Calculated properties

When an O atom (neighbours Ga at 1.84 Å (which has 4 O), Zn at 2.04 Å (4 O), Zn at 2.06 Å (4 O), In at 2.20 Å (6 O); 3.68 Å from the defect) at an O vacancy (charge +2; the missing O was bonded to 2 In, 1 Ga and 1 Zn; nearest metals In at 2.0 Å, Zn at 2.2 Å, Ga at 2.3 Å, In at 2.7 Å and Zn at 3.3 Å) in amorphous 1:3:6 indium-gallium-zinc oxide is calculated with LAK on r2SCAN geometries (remark: such values missed their lab check; a learned potential made the glass; includes a lasting rearrangement of the glass), the quadrupole coupling C_Q of ¹⁷O is -3.10 MHz and the field-gradient asymmetry η is 0.59.